Simulation summary

* MgSn$_{4}$Se$_{5}$ in C2/m, No. 12, I at the Se position (site 2 of 3), sublattice concentration 1/15: PET-MAD-S 1.6 (machine-learned potential) substitution energy E$_{sub}$ 0.52 eV
* Sn$_{3}$SeTe$_{2}$ in P$\bar{3}$m1, No. 164, S at the Se position, sublattice concentration 1/4: DFT (r2SCAN) (remark: doubtful: the cells may differ in a second way, such as a distortion that only some of them made, so their differences needn't come from the stated change) substitution energy E$_{sub}$ -0.12 eV